Calculated properties

PBEsol ΔSCF on HSE06 geometries run on monoclinic HfO2(001)/amorphous SiO2 stack, O atom (bonded to 4 Hf at 2.07 to 2.30 Å; 2.1 Å from the defect's centre; 5.2 Å into the monoclinic HfO2 from the interface) at interstitial H (charge -1; 4.5 Å into the monoclinic HfO2 from the interface) in a stack (remark: atoms' shifts narrowly missed their lab check; one small model of the interface) finished: core-level O 1s binding-energy shift (relative to the same atom without the defect) = -0.50 eV, initial-state part of the O 1s shift (relative to the same atom without the defect) = -0.47 eV, final-state (screening) part of the O 1s shift (relative to the same atom without the defect) = -0.03 eV
transition-state theory on optB88-vdW//r²SCAN+rVV10 run on a-Si3N4 surface bearing 4.3 NH2 groups and 4.3 NH groups per nm², (1,3-cyclohexadiene)(p-cymene)ruthenium adsorbed on a full inhibitor layer of acetic acid (bound by AcOH + NH2* → C2H3O2* + NH3; 4.3 per nm²), less one molecule per cell,, slab cell with a surface area of 1.16 nm² (remark: not checked against measurements; one patch of a glass that a learned potential made; the slab has a lower form; with estimated vibrations) finished: Arrhenius activation energy of molecular desorption (250 °C) = 1.21 eV, log10 of the rate constant of molecular desorption in s⁻¹ (150 °C) = 4.5, log10 of the rate constant of molecular desorption in s⁻¹ (250 °C) = 7.2, log10 of the rate constant of molecular desorption in s⁻¹ (350 °C) = 9.1
RPBE//rev-vdW-DF2 run on CCH2CH2CO/Ru(0001) (remark: the same calculation in rev-vdW-DF2 missed its lab check) finished: formation energy (against CH4(g), H2O(g) and H2(g)) = 4.51 eV
hybrid DFT (HSE06) run on N_O in amorphous In-Ga-Zn-O (In:Ga:Zn = 10:1:1), mean over 3 sites with 4 In around the replaced O (remark: a learned potential made the glass; not checked against measurements, and a related check on crystals missed; a single hole may be bound too weakly) finished: effective correlation energy U = -0.40 eV
HSE06 on r²SCAN geometries run on amorphous Ga-Zn oxide (Ga:Zn = 2:1), Ga atom (bonded to 4 O; 3.55 Å from the defect) (the higher in coupling of 2 such) at an O vacancy holding two H (charge +2; as one H on metal and a hydroxyl; the missing O was bonded to 3 Ga; nearest metals Ga at 1.6 Å, Ga at 2.0 Å, Ga at 2.3 Å, Zn at 3.1 Å and Ga at 3.2 Å) (remark: such values missed their lab check; a learned potential made the glass) finished: quadrupole coupling C_Q of ⁷¹Ga = 20.6 MHz
CCSD(T)//PBE0-D3(BJ) run on gas-phase reaction TeH(SiH3) → TeH + SiH3 (remark: spin-orbit coupling is treated only roughly) finished: bond dissociation enthalpy at 298 K = 258.9 kJ/mol
DD-PBE0 on r²SCAN geometries run on single interstitial Cu atom in a-MgSiO3, q = +1, E_F = E_g/2 above the VBM, average of the lowest-energy sites of all cells (remark: not checked against measurements; a learned potential made the glass; the glass settled further in some cells) finished: solution energy (against a free Cu atom) = -2.97 eV
PBE0-D3(BJ) run on gas-phase reaction AlMe3(PMe3) → AlMe3 + PMe3 finished: Al-P distance to the leaving ligand in the reactant = 2.485 Å, total Wiberg-Mayer bond order to the leaving ligand = 0.56, relaxed force constant of the bond that breaks = 76 N/m, Bader charge on the leaving ligand in the reactant = 0.04 e, electronic dissociation energy to unrelaxed fragments = 130 kJ/mol
r²SCAN+rVV10 run on free-standing (101) slab of polar orthorhombic (Pca21) ZrO2 with 8 cation layers, polar axis ∥ c, biaxial strain ε = -1.5%, uncapped, P+ and P− faces as in the as-cut film (remark: not checked against measurements; the film left that phase as it relaxed, and what it became depends on the search) finished: mean bond length of O bound to 2 cations (at the polarization's negative face) = 2.05 Å, mean Bader charge of O bound to 2 cations (at the polarization's negative face) = -1.27 e, mean bond length of O bound to 3 cations (at the polarization's negative face) = 2.12 Å, mean Bader charge of O bound to 3 cations (at the polarization's negative face) = -1.31 e
PBEsol ΔSCF on r²SCAN+rVV10 geometries run on pristine Ir(111), C atom (in C4H13NSi2; bonded to 3 H and Si; one of 4 alike) of reacted SiMe3(NHSiMe3) (split into C4H13NSi2 (on Ir) and 2 × CH3 (on Ir)), surface coverage 0.98 nm⁻² (remark: not checked against measurements; other products may be lower; a charge-transfer final state, so the main line may lie higher) finished: core-level C 1s binding-energy shift (relative to C bonded to 3 H and Si in gaseous SiMe3(NHSiMe3), after adding the adsorbate-free surface's work function) = 0.06 eV
LAK ΔSCF on r²SCAN geometries run on amorphous In-Ga-Zn oxide (In:Ga:Zn = 4:2:3), In atom (with a share of the trapped electrons; neighbours O at 2.06, 2.21 and 2.24 Å; nearest metal In at 2.84 Å; 4.22 Å from the defect) at interstitial H (charge -1; as a hydroxyl; nearest metals Zn at 2.4 Å, In at 2.6 Å, In at 2.6 Å, In at 3.0 Å and In at 3.0 Å) (remark: not checked against measurements; a learned potential made the glass; it may ionize in a larger cell; metals trap two of the electrons, and in HSE06 such forms are almost never as stable as charge +1; includes a lasting rearrangement of the glass; without the cell's charged background, about 0.2 eV higher per unit of positive charge) finished: core-level In 3d binding-energy shift (relative to its element's mean in the defect-free film) = -0.41 eV
transition-state theory on optB88-vdW//r²SCAN+rVV10 run on bare W(110), bis(ethylbenzene)molybdenum adsorbed on a full inhibitor layer of ethanol (bound by EtOH → C2H5O* + ½ H2; 6.7 per nm²), less one molecule per cell,, 1.48 nm² cell (remark: not checked against measurements; a better pose may have been missed; the reference layer relaxed to a lower form; with estimated vibrations) finished: log10 of the rate constant of molecular desorption in s⁻¹ (150 °C) = 11.9
scalar-relativistic r²SCAN run on an isolated pair of neutral Ir and Pt atoms, lowest electronic state found, classical scattering by the repulsive part of the potential, Ir striking Pt at rest, by laboratory energy (remark: not checked against measurements) finished: nuclear stopping cross section (at 199 eV) = 536 eV Å², nuclear stopping cross section (at 596 eV) = 1100 eV Å², nuclear stopping cross section (at 1985 eV) = 2240 eV Å², nuclear stopping cross section (at 5956 eV) = 3950 eV Å²
ωB97M-V//ωB97X-D3(BJ) run on gaseous CF2C (remark: not checked against measurements) finished: adiabatic electron affinity = 2.24 eV
HSE06 on r²SCAN geometries run on amorphous InGaZnO4 of low density (5.24 g/cm³), In atom (neighbours O at 2.05, 2.07, 2.08, 2.10 and 2.30 Å; nearest metal In at 3.39 Å; 5.14 Å from the defect) at an O vacancy (charge +1; the missing O was bonded to 2 In and 1 Ga; nearest metals In at 1.9 Å, In at 2.0 Å, Ga at 2.1 Å, Ga at 2.9 Å and In at 3.5 Å) (remark: not checked against measurements; a learned potential made the glass; this method's Ga and In couplings were 30 to 70% too small in two measured radicals; the isotropic part lacks core polarization; this form is never the stable one in HSE06) finished: isotropic ¹¹⁵In hyperfine coupling = 68.0 MHz, principal ¹¹⁵In hyperfine value (smallest in size) = 64.2 MHz, principal ¹¹⁵In hyperfine value (middle in size) = 64.5 MHz, principal ¹¹⁵In hyperfine value (largest in size) = 75.2 MHz
r²SCAN+rVV10 run on amorphous SiO2 with 4.1 OH per nm², reaction [C2H5O]* + MoF6 → F* + [C2H5O]MoF5 at a full inhibitor layer of ethanol (bound by EtOH + OH* → C2H5O* + H2O; 3.4 per nm²), 1.45 nm² cell (remark: one patch of a glass that a learned potential made; the slab has a lower form) finished: Bader charge of the reacting Si atom at the transition state = 3.35 e, Bader charge of the reacting O atom at the transition state = -1.08 e, Bader charge of the reacting Mo atom at the transition state = 3.14 e, Bader charge of the reacting F atom at the transition state = -0.81 e
DFT (PBEsol) run on As substituting for Si at the coincidence interface of tetragonal MoSi2(110) with Ti-terminated TiN(111), interfacial solute density of one atom per 0.71 nm², 4:9 surface cells in coincidence at 0.1°, TiN side strained by 0.9% and 0.6% (remark: not checked against measurements; an idealized interface, with no sites tried inside the TiN) finished: segregation energy from a substitutional site in bulk MoSi2 (negative if bound) (most stable site) = -0.45 eV
LAK run on NaAlGe (P4/nmm), r2SCAN structure finished: mean Fermi velocity = 4.66 ×10⁵ m/s
transition-state theory on optB88-vdW//r²SCAN+rVV10 run on amorphous Ta2O5 with 4.7 OH per 100 Å² of surface, H2O adsorbed on a full inhibitor layer of trimethoxy(propyl)silane (bound by Si(nPr)(OMe)3 + H* → SiC5H13O2* + CH4O; 1.6 per nm²), slab cell with a surface area of 1.27 nm² (remark: r2SCAN+rVV10 missed its lab check on layers' densities and losses; one patch of a glass that a learned potential made; the slab has a lower form) finished: Arrhenius activation energy of molecular desorption (250 °C) = 0.44 eV, log10 of the rate constant of molecular desorption in s⁻¹ (150 °C) = 10.2, log10 of the rate constant of molecular desorption in s⁻¹ (250 °C) = 11.3, log10 of the rate constant of molecular desorption in s⁻¹ (350 °C) = 11.9, log10 of the rate constant of molecular desorption in s⁻¹ (450 °C) = 12.4
ωB97X-D3(BJ) run on gaseous InMe2(hfac), name: (hexafluoroacetylacetonato)dimethylindium finished: Hirshfeld charge on the In atom = 0.63 e, Hirshfeld charge on each methyl ligand = -0.14 e, Hirshfeld charge on the hexafluoroacetylacetonato ligand = -0.34 e
r²SCAN on r²SCAN+rVV10 geometries run on Si40O70 model of amorphous SiOₓ with x = 1.75, reaction Si-O + HF → Si-F + H-O of one molecule with one Si-O bond, local geometry of one site selected for a low transition state: Si–O 1.63 Å, Si–O–Si 119°, 4 O nearest neighbours at the attacked Si, 2 Si at the leaving O (remark: barely checked against measurements; the glass is a bond-switching model; probably about 0.2 eV too low, to judge by coupled cluster on molecules; the attacked bond doesn't fully break) finished: transition-state energy (relative to the free gas and the empty glass) = 0.56 eV, activation barrier (from the molecule's lowest state beside the bond) = 0.79 eV
DFT (r2SCAN) run on a-InZnO (In:Zn = 1:3), Zn atom (bonded to 5 O; 3.79 Å from the defect) at an O vacancy (charge 0; the missing O was bonded to 1 In and 3 Zn; nearest metals Zn at 1.7 Å, In at 1.9 Å, Zn at 1.9 Å, Zn at 2.2 Å and Zn at 3.0 Å) (remark: not checked against measurements; a learned potential made the glass; it may ionize in a larger cell; with the core hole its sign may differ) finished: initial-state Zn 1s binding-energy shift (relative to its element's mean in the defect-free film) = -0.20 eV, initial-state Zn 1s binding-energy shift (relative to the same atom without the defect) = -0.05 eV
ωB97M-V//ωB97X-D3(BJ) run on electron-induced cleavage of a free Nb(NH2)4 molecule into neutral Nb(NH2)3, the NH2⁺ fragment ion and 2 outgoing electrons (remark: not checked against measurements) finished: thermochemical threshold energy at 0 K = 15.08 eV
ωB97X-D3(BJ) run on gaseous GaMe(NEt2)⁺, singlet, cation of: (diethylamido)(methyl)gallium finished: zero-point energy = 4.786 eV
r²SCAN+rVV10 run on single Mo adatom on clean TiN(100) (remark: the program warned about an electronic state; functionals disagree on its spin) finished: distance to the nearest N atom (at its lowest site) = 1.91 Å, height above the clean surface's outermost atom (at its lowest site) = 1.76 Å, Bader charge (at its lowest site) = -0.14 e, magnitude of its Hirshfeld spin moment (at its lowest site) = 1.67 μB
RPBE ΔSCF on r²SCAN+rVV10 geometries run on pristine NiAl(110), C atom (bonded to 3 H and N; one of 2 alike) of intact adsorbed SiH3(NMe2), surface coverage 1.08 nm⁻² (remark: not checked against measurements) finished: core-level C 1s binding-energy shift (relative to C bonded to 3 H and N in gaseous SiH3(NMe2), after adding the adsorbate-free surface's work function) = -0.97 eV
ωB97M-V//ωB97X-D3(BJ) run on dissociation of CrF3⁻ into CrF2⁻ and F in the gas phase (remark: not checked against measurements) finished: dissociation energy at 0 K = 5.48 eV
DFT (PBEsol) run on Cl substituting for Ti at the (113) twin boundary in C54 TiSi2, one solute atom per 0.72 nm², with a the shortest axis and c the longest (remark: not checked against measurements; a lower, rearranged form isn't counted; the fracture surfaces are metastable) finished: Rice-Wang change in the work of separation per solute atom (negative if embrittling) (solute left where the cleavage finds it) = -2.12 eV
RPBE//rev-vdW-DF2 run on the reaction Zn(C2H5)* + MoO2I2* → Zn(C2H5)I* + MoO2I* on Mo(110) (remark: close to its periodic image, so may depend on the cell's size; no saddle, and the path may rise further; a reactant or product has no intact minimum) finished: energy of the proposed path's top above the separately adsorbed reactants = 0.85 eV
DD-PBE0 on HSE06 geometries run on wurtzite GaN, P at the N position paired with an interstitial H atom, charge 0, spin 1/2, about Cs symmetry, nucleus: Ga with 4 N at 1.91 to 1.96 Å, 4.21 Å from the atom with the most spin, mean of 2 alike (remark: this charge is never the stable one) finished: quadrupole coupling eQVzz/h of ⁶⁹Ga = 6.43 MHz, net spin on the atom (in its Voronoi cell) = 0.005 electrons
DFT (r2SCAN) run on CaBe2Ge2-type As2Pt2Sr finished: lattice constant a = 4.501 Å, lattice constant c = 9.880 Å
hybrid DFT (HSE06) run on monoclinic HfO2, native O interstitial, charge -1, spin 1/2, about C1 symmetry, nucleus: O with 1 O at 2.03 Å and 3 Hf at 2.08 to 2.20 Å, 2.03 Å from the atom with the most spin (remark: this charge is never the stable one) finished: isotropic ¹⁷O hyperfine coupling a = -53.1 MHz, axial ¹⁷O hyperfine coupling b (A∥ = a + 2b) = -63.8 MHz, quadrupole coupling eQVzz/h of ¹⁷O = -3.96 MHz, field-gradient asymmetry η = 0.37, net spin on the atom (in its Voronoi cell) = 0.376 electrons, net s spin on the atom (in its PAW sphere) = 0.009 electrons